Simulation summary

defect chalcopyrite cadmium thiogallate in I-4 was studied in r2SCAN+SOC, where its depth of the split-off band below the valence-band maximum equals 0.077 eV, its spin splitting ΔEVB equals 14 meV, its α (VB spin splitting) equals 0.16 eV Å and its conduction band spin-splitting energy equals 0.00 meV.
Sr2InNbO6 in Fm-3m was studied in r2SCAN+SOC, where its depth of the split-off band below the valence-band maximum equals 0.018 eV, its spin splitting ΔEVB equals 0.00 meV, its α (VB spin splitting) equals 0.00 eV Å, its conduction band spin-splitting energy equals 0.00 meV and its coefficient α of the linear-in-k spin splitting in the conduction band equals 0.00 eV Å.
ordered Cd0.25Zn0.75Se in P-43m was studied in r2SCAN+SOC, where its depth of the split-off band below the valence-band maximum equals 0.37 eV, its spin splitting ΔEVB equals 0.00 meV and its conduction band spin-splitting energy equals 0.00 meV.
Within r2SCAN+SOC, KSr4Sb3O12 in Im-3m is found to have a depth of the split-off band below the valence-band maximum of 0.019 eV, a spin splitting ΔEVB of 0.00 meV, an α (VB spin splitting) of 0.00 eV Å, a conduction band spin-splitting energy of 0.00 meV and a coefficient α of the linear-in-k spin splitting in the conduction band of 0.00 eV Å.
defect stannite zinc indium selenide was studied in r2SCAN+SOC, where its depth of the split-off band below the valence-band maximum equals 0.37 eV, its spin splitting ΔEVB equals 0.00 meV, its α (VB spin splitting) equals 0.05 eV Å, its conduction band spin-splitting energy equals 0.00 meV and its coefficient α of the linear-in-k spin splitting in the conduction band equals 0.06 eV Å.
Within r2SCAN+SOC, KBaPaO4 in I4mm is found to have a depth of the split-off band below the valence-band maximum of 1.33 eV, a spin splitting ΔEVB of 71 meV, an α (VB spin splitting) of 0.35 eV Å, a conduction band spin-splitting energy of 38 meV and a coefficient α of the linear-in-k spin splitting in the conduction band of 0.16 eV Å.
Zn2GeSiP4 in I-4 was studied in r2SCAN+SOC, where its depth of the split-off band below the valence-band maximum equals 0.063 eV, its spin splitting ΔEVB equals 0.00 meV, its α (VB spin splitting) equals 0.06 eV Å and its conduction band spin-splitting energy equals 0.00 meV.
Within r2SCAN+SOC, ordered Mg0.5Zn0.5S in P3m1 is found to have a depth of the split-off band below the valence-band maximum of 0.063 eV, a spin splitting ΔEVB of 0.00 meV and a conduction band spin-splitting energy of 0.00 meV.
MgScGaS4 in Imma was studied in r2SCAN+SOC, where its depth of the split-off band below the valence-band maximum equals 0.088 eV, its spin splitting ΔEVB equals 0.00 meV, its α (VB spin splitting) equals 0.00 eV Å, its conduction band spin-splitting energy equals 0.00 meV and its coefficient α of the linear-in-k spin splitting in the conduction band equals 0.00 eV Å.
Within r2SCAN+SOC, Cd(NH3)2Br2 in C2/m is found to have a depth of the split-off band below the valence-band maximum of 0.14 eV, a spin splitting ΔEVB of 0.00 meV, an α (VB spin splitting) of 0.00 eV Å, a conduction band spin-splitting energy of 0.00 meV and a coefficient α of the linear-in-k spin splitting in the conduction band of 0.00 eV Å.
double perovskite cesium sodium indium chloride was studied in r2SCAN+SOC, where its depth of the split-off band below the valence-band maximum equals 0.066 eV, its spin splitting ΔEVB equals 0.00 meV, its α (VB spin splitting) equals 0.00 eV Å, its conduction band spin-splitting energy equals 0.00 meV and its coefficient α of the linear-in-k spin splitting in the conduction band equals 0.00 eV Å.
BaZnSbH in P3m1 was studied in r2SCAN+SOC, where its depth of the split-off band below the valence-band maximum equals 0.50 eV, its spin splitting ΔEVB equals 0.00 meV, its conduction band spin-splitting energy equals 7 meV and its coefficient α of the linear-in-k spin splitting in the conduction band equals 0.42 eV Å.